Simulation summary

r2SCAN+rVV10 gives Cs<sub>4</sub>Sn<sub>3</sub>Br<sub>12</sub> in R-3m, rhombohedral a calculated energy band gap of 0.44 eV. r2SCAN meta-GGA gives HfRhIn in F-43m, cubic a calculated energy band gap of 0.00 eV. r2SCAN meta-GGA gives EuGa2Se4 in Cccm a calculated energy band gap of 0.18 eV. optB86b-vdW gives zirconium(II) bromide (ZrBr<sub>2</sub>) in R3m, rhombohedral a calculated energy band gap of 0.61 eV.